Calculated properties

Ba2Zn3AlGe4 (space group P-4m2) by r2SCAN → reflectance trough wavelength 710 nm, dip reflectivity R_dip 49 %
Sc5Mg2Rh2In (space group P4/mbm) by r2SCAN → E_form -0.51 eV per atom
C6H18MgN4O12S2 (space group P-1) by r2SCAN+rVV10 → Bader partial charge averaged over N sites -0.80 e, Bader partial charge averaged over H sites 0.51 e, Bader partial charge averaged over Mg sites 1.78 e, Bader partial charge averaged over C sites 0.28 e, Bader partial charge averaged over O sites -1.36 e, Bader partial charge averaged over S sites 3.42 e
C15H20O2 (space group Cc) by r2SCAN+rVV10 → nearest-neighbour bond length d(C–H) 1.08 Å, nearest-neighbour bond length d(C–O) 1.22 Å, C–C nearest-neighbor distance 1.39 Å
Ca4Bi6O13 (space group Amm2) by r2SCAN → bulk modulus 64 GPa
Y3C4 (space group P4/mnc) by r2SCAN → Bader partial charge averaged over Y sites 1.82 e, Bader partial charge averaged over C sites -1.36 e
calcium copper silicate (CaCuSi4O10) (space group P4/ncc) by HSE06 → theoretical band gap 4.69 eV
Mg2Co2Ga (space group Immm) by r2SCAN → maximum ρλ over the transport axes 33.9 ×10⁻¹⁶ Ω m²